First-principles data

| Formula | Space group | Functional | Calculated band-gap energy [eV] |
|---|---|---|---|
| ThMgHg | P-62m | DFT (r2SCAN) | 0.00 |
| triclinic C12H25NO13 | P1, triclinic | hybrid DFT (HSE06) | 6.32 |
| C9H7N3OS | P-1 | hybrid DFT (HSE06) | 3.05 |
| orthorhombic Sr4Mo3O10 | Immm, orthorhombic | hybrid DFT (HSE06) | 0.00 |
| rhombohedral Na2SrMnCl6 | R3, rhombohedral | hybrid DFT (HSE06) | 5.71 |
| Ni(SO4)2 | R3 | hybrid DFT (HSE06) | 1.40 |
| tetragonal Rb2AgCu2F7 | I4/mmm, tetragonal | r²SCAN+U | 1.95 |
| monoclinic InUI6 | C2/m, monoclinic | hybrid DFT (HSE06) | 0.16 |
| Sr2BiZnO5 | Cmc21 | hybrid DFT (HSE06) | 0.00 |
| tetragonal Pd5CuSb | P4/mmm, tetragonal | DFT (r2SCAN) | 0.00 |
| monoclinic Co2F5 | Cc, monoclinic | hybrid DFT (HSE06) | 2.06 |
| LaPd4Au | F-43m | DFT (r2SCAN) | 0.00 |